[r²SCAN] melt-quenched amorphous B0.5Si0.5O1.75 (remark: a learned potential made the glass): ε(0) = 3.69
[r²SCAN] amorphous Si66Al34 oxynitride with 45% N (remark: a learned potential made the glass): ε(0) = 7.60
[r²SCAN] melt-quenched amorphous Ge0.5Se0.3Si0.2 (remark: a learned potential made the glass): ε(0) = 16.8
[r²SCAN] melt-quenched amorphous Si0.5Al0.34Y0.16OxNy (N/(N+O) = 0.15) (remark: a learned potential made the glass): ε(0) = 8.21
[r²SCAN] amorphous Pb50Ba20Bi10Te20 oxide (remark: a learned potential made the glass): ε(0) = 17.6
[r²SCAN] melt-quenched amorphous Si0.52La0.31B0.17O1.76 (remark: a learned potential made the glass): ε(0) = 9.42
[r²SCAN] melt-quenched amorphous Ti0.74Nb0.2Bi0.06O2.07 (remark: a learned potential made the glass): ε(0) = 26.8
[r²SCAN] melt-quenched amorphous Ge37Se58Si5 (remark: a learned potential made the glass): ε(0) = 15.2